Computed values

formula  space group  case  method  result
CsNaHI  No. 99  -  PBE  heat of formation -0.8 eV atom⁻¹
RbCuAlN2  No. 115  -  LDA  density of states N(E) averaged over approximately EF ± 0.2 eV 0.351 states/eV per atom; spin polarization near EF 30.08 %; largest on-site spin moment 0.320 μB
KInP2S7  No. 5  -  HSE06  calculated minimum direct energy gap 3.009 eV
niobium(IV) oxide  No. 141  ε = +3% along [001], all other strain components zero  PBEsol  mean nearest-neighbor separation 2.002 angstrom; shortest O–X distance (X in the first shell) 2.002 angstrom; longest O–X distance (X = first-shell neighbor) 2.168 angstrom
ordered CuAlSe1.5Te0.5  No. 5  -  BLYP+U  calculated minimum direct energy gap 1.342 eV
ordered Mg0.5Cd0.5S0.5Se0.5  No. 156  ε = +3.6% along [11-20], all other strain components zero  PBEsol  effective mass of electrons 0.15 m_0
V2CN  No. 164  under uniaxial strain of +2% in the [0001] direction  PBEsol  a 2.760 angstrom; cell parameter along the c axis 10.70 angstrom; mass density 6.021 g/cm3; mean nearest-neighbor separation 2.076 angstrom; shortest V–X distance (X in the first shell) 2.069 angstrom; longest V–X distance (X = first-shell neighbor) 2.089 angstrom
CsAu2I3  No. 63  -  PBE  volume per atom 43 Å³/atom
Al5BN3P3  Cm  at 12 GPa  PBEsol  volume per atom 12 Å³/atom
Co3Pd  No. 164  under uniaxial strain of -1.5% in the [0001] direction  PET-OMat-S (machine-learned potential)  volume per atom 12 Å³/atom
SrAl2HfO6  No. 123  under an applied pressure of 5 GPa  PET-OMAD-S (machine-learned potential)  volume per atom 10 Å³/atom
Mg2ZnO3  P-3m1  -3% uniaxial strain along [0001], other dimensions held  GW (G0W0 from PBE)  calculated band gap 5.4 eV